{"formula": "reduced-density amorphous InGaZnO4 (ρ = 5.53 g cm⁻³)", "case": "In atom (bonded to 4 O at 2.02 to 2.07 Å), sample 8, generated by quenching, no defect introduced", "xc": "HSE06 on r2SCAN geometries", "remark": "such values missed their lab check, which had only other elements; a learned potential made the glass", "¹¹⁵In C_Q [MHz]": 146}